According to rev-vdW-DF2, Al(C2H5)Cl2 adsorbed on Al/Cu-terminated η2-CuAl(001) (axes b < c < a) (remark: this method missed its lab check on binding energies) has a ΔG of adsorption at 200 °C and a pressure of 10 Pa, harmonic adsorbate model of -0.77 eV, a ΔG of adsorption at 300 °C and a pressure of 10 Pa, harmonic adsorbate model of -0.49 eV and a ΔG of adsorption at 400 °C and a pressure of 10 Pa, harmonic adsorbate model of -0.22 eV. At the r²SCAN+rVV10//rev-vdW-DF2 level, Al(Me-amd)(C2H5)2 adsorbed on Al-terminated θ-CuAl2(001) (Me-amd: N,N'-dimethylacetamidinate) (remark: the same calculation in rev-vdW-DF2 missed its lab check on binding energies) shows a ΔG of adsorption at 200 °C and a pressure of 10 Pa, harmonic adsorbate model of -0.28 eV and a ΔG of adsorption at 300 °C and a pressure of 10 Pa, harmonic adsorbate model of 0.08 eV.